RPBE on rescaled r2SCAN geometries gives brittle cleavage along a (001) sheet of Fe solutes occupying Mo lattice sites in tetragonal molybdenum disilicide (MoSi$_{2}$) [I4/mmm] (C11b structure, 2.44 Fe per nm² or 1 per 4 primitive cells of the plane, neutral cell, cut between atomic planes 1.33 Å apart, with Si outermost on both sides) (remark: not checked against measurements) a relaxed ΔW$_{sep}$ per Fe atom (bulk-to-surface E$_{seg}$, negative if embrittling) of -1.13 eV, a relative change in relaxed work of separation with respect to the pure crystal of -10.0 % and an energy per unit cross-sectional area to cleave into two relaxed surfaces of 3.91 J/m2.